First-principles data

An ordered monolayer of the amine C10H6F17N (R-NH2 → RNH2*, R = 1H,1H,2H,2H-perfluorodecyl) on bare (111)-oriented aluminum surface (2.9 molecules per nm², 1 per cell) was studied in optB88-vdW on rev-vdW-DF2 geometries (remark: not checked against measurements; noisy by about 0.05 eV), where its work function Φ of the uncoated substrate equals 4.20 eV.